At the DFT-HSE06 level, Pt4BiSb3As4 in R3 (remark: doubtful: it includes the strain energy of another functional's geometry) shows an excess enthalpy over a mechanical mixture of P213 PtSbAs and P213 PtBiAs of 6.167 meV per atom.

At the TPSS level, Pt4Bi3SbAs4 in R3 (remark: doubtful: it includes the strain energy of another functional's geometry) shows an excess enthalpy over a mechanical mixture of P213 PtSbAs and P213 PtBiAs of 5.298 meV per atom.